First-principles data

cubic NbNi₅ in F4̄3m (under 6 GPa) was studied in PBEsol+SOC, where its average DOS within approximately ±0.2 eV of the Fermi level equals 0.769 states/eV per atom.

cubic Mg₄Ag₃PtSb₄ in P4̄3m was studied in r²SCAN, where its crystallographic density D_x equals 6.840 g/cm3, its average nearest-neighbor distance equals 2.742 angstrom, its lattice parameter a equals 6.445 angstrom, its mean nearest-neighbour (NN) distance of platinum for a coordination number of 8 equals 2.726 angstrom and its mean nearest-neighbour (NN) distance of silver for a coordination number of 8 equals 2.813 angstrom.

Within PET-OMat-S (machine-learned potential), LaAgNiZn in R3m is found to have a modulus of rigidity (Hill average) of 22.47 GPa, a Young's modulus (Voigt–Reuss–Hill average) of 60.86 GPa, an elastic stiffness constant C11 of 107.7 GPa, an elastic stiffness constant C12 of 61.91 GPa, an elastic stiffness constant C13 of 50.19 GPa and an elastic stiffness constant C33 of 90.82 GPa.

MgAg2TiS4 in I-42m was studied in PBEsol (remark: without LO-TO splitting), where its ω_max(Γ) equals 406 cm⁻¹.